Computed values

a neutral W atom interacting with a neutral Tl atom in vacuum (lowest electronic state found, the interaction energy over the bare nuclei's repulsion) was studied in scalar-relativistic r2SCAN (remark: not checked against measurements; lacks spin-orbit coupling, which matters here), where its ratio of the interatomic potential to the unscreened nuclear Coulomb repulsion at 1.2 Å equals 0.00196, its ratio of the interatomic potential to the unscreened nuclear Coulomb repulsion at 1.3 Å equals 0.00141, its ratio of the interatomic potential to the unscreened nuclear Coulomb repulsion at 1.4 Å equals 0.00101, its ratio of the interatomic potential to the unscreened nuclear Coulomb repulsion at 1.5 Å equals 0.000720, its ratio of the interatomic potential to the unscreened nuclear Coulomb repulsion at 1.6 Å equals 0.000507 and its ratio of the interatomic potential to the unscreened nuclear Coulomb repulsion at 1.8 Å equals 0.000244.
The etch step *CuBr + *Br → CuBr2(g) (the Cu is an adatom, and takes Br from the terrace) on Cu(100) with a terrace Br coverage of 1.0 nm⁻² (1.01 nm² cell) was studied in transition-state theory on rev-vdW-DF2//r2SCAN+rVV10 (remark: not checked against measurements; a higher saddle may lie on the way; the products lie above the transition state), where its log10 of the first-order rate constant k (s⁻¹) for crossing the barrier at 25 °C equals 9.8, its log10 of the first-order rate constant k (s⁻¹) for crossing the barrier at 250 °C equals 10.9 and its log10 of the first-order rate constant k (s⁻¹) for crossing the barrier at 600 °C equals 11.5.
Within transition-state theory on HSE06-D3(BJ)//r2SCAN+rVV10, the reaction Mo(CO)6 → Mo(CO)5* + CO at a full inhibitor layer of methanesulfonic acid (bound by MeSO3H + OH* → CH3SO3* + H2O; 3.4 per nm²) on a-SiO₂ with an OH site density of 4.1 sites/nm² (1.45 nm² cell, gas at 10 Pa) (remark: not checked against measurements; one patch of a glass that a learned potential made; the slab has a lower form; with estimated vibrations) is found to have a log10 of the first-order rate constant for reaction of the adsorbed species, in s⁻¹, at 250 °C of -7.4.
The reaction Hf-N-H* + TaCl5 → Hf-N-TaCl4* + HCl (next cycle's ligand exchange; following N-H* + HfCl4 → N-HfCl3* + HCl and then N-HfCl3* + NH3 → N-HfCl2(NH2)* + HCl and then N-HfCl2(NH2)* + NH3 → N-HfCl(NH2)2* + HCl and then N-HfCl(NH2)2* + NH3 → N-Hf(NH2)3* + HCl; the grafted Hf is bonded to one N and two NH2 of the surface) on β-Si₃N₄(0001) bearing 6.0 NH₂ groups and 6.0 NH groups per nm² (1.50 nm² cell) was studied in RPBE//r2SCAN+rVV10 (remark: not checked against measurements), where its energy of reaction between isolated reactants and isolated products equals -0.17 eV, its reaction energy from separated reactants to separated products, best site found equals -0.34 eV, its E(adsorbed products) − E(separated reactants), before desorption equals -1.29 eV and its E_des (product) equals 1.12 eV.
Within B2GP-PLYP-D3(BJ)//ωB97X-D3(BJ), the gas-phase dissociative ionization e⁻ + PdCpF → PdCp + F⁺ + 2 e⁻ (remark: not checked against measurements; a ground state's spin is unsure; a structure keeps a stray imaginary mode) is found to have a thermochemical threshold Eth(0 K) of 21.08 eV.
O adsorbed on Al-terminated Al₃Ti(110) (1.4 O atoms/nm², most stable site) was studied in rev-vdW-DF2, where its max. host atom displacement equals 0.18 angstrom and its host-lattice distortion energy E_dist equals 0.24 eV.
The reaction BH2* → BH* + H* (decomposition of an adsorbed fragment; the group's H moves to a surface Si atom that is three or more bonds from its site, and its B atom bonds to a surface Ge atom that is bonded to its site) at the two atoms of one dimer (Ge-BH2 and Ge-H) on otherwise bare Si(001)-(2×1) (2.36 nm² cell) was studied in HSE06-D3(BJ)//r2SCAN+rVV10 (remark: r2SCAN+rVV10 missed its lab check on barriers; a state with two lone dangling bonds may have a lower, spin-polarized form; the surface rearranged as it relaxed), where its activation barrier equals 1.60 eV and its activation energy for the back reaction equals 1.29 eV.
Within rev-vdW-DF2, SiF-covered Ni-terminated δ-Ni₂Si(100), indexed with b < a < c (1.05 nm² cell) (remark: not checked against measurements; the surface itself rearranges) is found to have an integral formation energy per adsorbate at 12.4 nm⁻² coverage, vs. HF(g), SiH₄(g) and H₂(g) of -1.64 eV and an integral formation energy per adsorbate at 13.4 nm⁻² coverage, vs. HF(g), SiH₄(g) and H₂(g) of -1.54 eV.
Within B3LYP-D4/C-PCM with 12 explicit outer waters, aqueous [Zn(C5H5N)(H2O)5]²⁺ (octahedral, singlet, ligand bound by 1 ring N; ligand, in any protonation state: pyridine) is found to have a Zn–N(ligand ring) bond length (mean) of 2.105 angstrom, an average Zn–OH₂ bond length of 2.169 angstrom, a H-bond count with outer waters (solute as donor) of 9 and a number of solute–outer water hydrogen bonds with the solute as acceptor of 4.
Within r2SCAN on r2SCAN+rVV10 geometries, an N atom (in C2H6N; bonded to 2 C, and to 2 Mo of the surface) of the adsorbed product of the step SiMe3* → SiMe2* + Me* (earlier: SiMe3(NMe2) dissociates at its bond to NMe2) on pristine Mo(110) (coverage 0.89 per nm²) (remark: the product may have lower forms) is found to have a Bader charge on N in the ground state of -1.23 e, a QTAIM charge of N in the presence of the core hole, including the hole's charge of -1.20 e and a core-hole-induced increase in the adsorbate's Bader electron count (overestimates CT) of 0.59.
an isolated Mo adatom on Ru(0001) whose top layer contains Pt at a fraction of 1/4 was studied in transition-state theory on r2SCAN+rVV10 (remark: not checked against measurements; the program warned about an electronic state; the added element's arrangement is assumed), where its hopping rate per path in the easiest direction at 25 °C equals 2.3e-08 s⁻¹, its hopping rate per path in the easiest direction at 100 °C equals 0.00024 s⁻¹, its hopping rate per path in the easiest direction at 250 °C equals 9.3 s⁻¹ and its hopping rate per path in the easiest direction at 400 °C equals 3200 s⁻¹.
Within ωB97M-V//r2SCAN+rVV10, the reaction H* + H* → H2(g) (recombinative desorption; both atoms leave one Si atom) with both atoms from the first of two neighbouring top atoms that aren't dimerised (SiH-H and SiH-H) on strained Si(001)-2x1:H (+3.0% in-plane, negative for compression) (2.51 nm² cell) (remark: not checked against measurements; includes a rearrangement after desorption) is found to have an E_des (product) of -0.07 eV.
Within transition-state theory on r2SCAN+rVV10, the reaction SiMe3(NMe2) → SiMe3* + NMe2* (SiMe3(NMe2) = (dimethylamino)trimethylsilane) on bare NiSi(010), in the setting Pnma, whose b is the shortest axis (1.13 nm² cell, gas at 10 Pa) (remark: this method missed its lab check on sticking probabilities; the product can fall back, so it assumes a further step that takes 1 s; the slab has a lower form) is found to have a base-10 logarithm of the per-site net rate in s⁻¹ at 150 °C, assuming no competing reactions of -0.1, a base-10 logarithm of the per-site net rate in s⁻¹ at 250 °C, assuming no competing reactions of -0.8, a base-10 logarithm of the per-site net rate in s⁻¹ at 350 °C, assuming no competing reactions of -3.0 and a base-10 logarithm of the per-site net rate in s⁻¹ at 450 °C, assuming no competing reactions of -4.7.
Within HISS, nitrogen substituting for oxygen in amorphous indium gallium zinc oxide (In:Ga:Zn = 2:3:1) (at an O site originally bonded to Ga at 1.87 Å, Ga at 2.04 Å, In at 2.26 Å, In at 2.41 Å) (remark: a learned potential made the glass; not checked against measurements, and a related check on crystals missed; a single hole may be bound too weakly; one site in one model; may include the glass's own relaxation) is found to have a (+/0) thermodynamic transition level below the conduction band edge of 1.83 eV, a (0/−) thermodynamic transition level below the conduction band edge of 1.61 eV, a (+/0) thermodynamic transition level above the valence band edge of 1.79 eV and a (0/−) thermodynamic transition level above the valence band edge of 2.01 eV.
Substitutional In on the Cd site in wurtzite CdS in P6₃mc was studied in HSE (remark: this method missed its lab check), where its max. stable charge state q equals 1 e and its minimum stable charge q_min equals 0.00 e.
Interstitial H next to interstitial H in monoclinic ZrO2 in P21/c (charge +1, spin 1/2, about C1 symmetry, nucleus: H with 1 O at 0.98 Å and 1 Zr at 2.39 Å, part of the defect, 3.12 Å from the atom with the most spin) was studied in HSE (remark: this charge is never the stable one), where its smallest-magnitude principal value of the ¹H hyperfine tensor equals -0.84 MHz, its ¹H A-tensor principal component of second-largest magnitude equals -0.97 MHz and its strongest principal component of the ¹H hyperfine interaction equals 3.15 MHz.
A Si dangling bond (backed by two Si and one Ge, a model of the Pb1 centre) near the interface of SiO₂ on Si₀.₇₅Ge₀.₂₅(001) strained to the silicon lattice (1.0 Å into the Si0.75Ge0.25 from interface 1, total charge 0, reaction: Si-H → bare Si + H in a nearby bond) was studied in RPBE (remark: one path at one site in one model; the same calculation in HSE06 missed its lab check), where its forward reaction barrier equals 2.42 eV, its barrier height for the reverse reaction equals 0.54 eV and its total-energy change from initial to final state equals 1.89 eV.
An O atom (bonded to 3 In and 1 Zn; 2.72 Å from the defect) at an O vacancy (charge +2; the missing O was bonded to 1 In and 3 Zn; nearest metals Zn at 2.2 Å, In at 2.3 Å, Zn at 2.5 Å, Zn at 2.5 Å and Zn at 3.4 Å) in amorphous mixed oxide of indium, gallium and zinc in the atomic proportions 3:1:2 was studied in r²SCAN (remark: not checked against measurements; a learned potential made the glass; without the cell's charged background, about 0.2 eV higher per unit of positive charge; with the core hole its sign may differ), where its initial-state oxygen 1s core-electron binding energy minus its mean value in the film without defects equals 0.34 eV and its initial-state contribution to the O 1s binding energy shift, referenced to the same atom with no defect present equals 0.64 eV.
Within r2SCAN+rVV10, the band of the symmetric C-H stretch of CH3 bonded to Si (3 modes per cell) at the reacting site after the step N-H* + SiMe3(NMe2) → N-SiMe3* + HNMe2 on AlN(10-10) with NH₂ and H coadsorbed one per site on all first-layer Al and N atoms respectively (0.9 nm² cell) (remark: the product may have lower forms) is found to have a mean bond distance of the stretching bonds of 1.095 angstrom and a bond-projected interatomic force constant in Cartesian coordinates of 29.8 eV/Å².
Within PBEsol on rescaled r2SCAN geometries, (11-20) cleavage of hexagonal TaN (tantalum nitride) in P-6m2 (WC-type structure, with a stepped cut in a cell of 2.88 × 10.17 Å) (remark: not checked against measurements) is found to have a relaxed W_sep (two-surface total, lowest-energy r2SCAN geometry found) of 6.63 J m⁻².
the Rh(C₂H₅)Cl₂ adsorbate on the Al/Rh-terminated RhAl(110) facet was studied in rev-vdW-DF2, where its d(Rh_ads–Al_surf), shortest equals 2.44 angstrom, its nearest-neighbor distance from adsorbate Rh to surface Rh equals 2.90 angstrom, its d(Cl_ads–Rh_surf), shortest equals 2.42 angstrom, its Rh–C bond length in the adsorbate equals 2.12 angstrom, its r(C–C) within the adsorbate equals 1.51 angstrom and its Rh–Cl bond length in the adsorbate equals 2.38 angstrom.
[Ru(P₂O₇)(H₂O)₄]- (solvent: water) (octahedral, doublet, ligand bound by 2 phosphoryl O; ligand, in any protonation state: pyrophosphate) was studied in ωB97M-V/SMD//B3LYP-D4 with no outer waters, where its HOMO energy equals -9.124 eV, its E_LUMO (possibly a diffuse state) equals -0.706 eV, its continuum solvation energy equals -580.7 kJ/mol and its total dipole moment (COM origin) equals 33.11 D.
Within r²SCAN, an O atom (bonded to 2 In and 2 Zn; 3.79 Å from the defect) at interstitial H (charge -1; as H on metal; nearest metals Zn at 1.7 Å, Zn at 1.8 Å, In at 2.8 Å, Zn at 2.9 Å and Zn at 3.1 Å) in amorphous In-Zn-O with In:Zn = 1:1 (remark: not checked against measurements; a learned potential made the glass; usually not the lowest form at this charge; without the cell's charged background, about 0.2 eV higher per unit of positive charge; with the core hole its sign may differ) is found to have an initial-state oxygen 1s core-electron binding energy minus its mean value in the film without defects of -0.06 eV and an initial-state contribution to the O 1s binding energy shift, referenced to the same atom with no defect present of -0.01 eV.
Within ωB97M-V//r2SCAN+rVV10, SiH₂Cl₂ adsorbed on the hydroxylated (0001) surface of wurtzite ZnO with 5.6 bridging OH per nm² (coverage 0.92 per nm², intact) (remark: not checked against measurements; the slab has an unscreened polarization field; at best metastable, as a reacted form is lower in r2SCAN+rVV10; a bond of the surface opens) is found to have an adsorbate binding energy Eb (more negative = stronger binding) of -1.63 eV.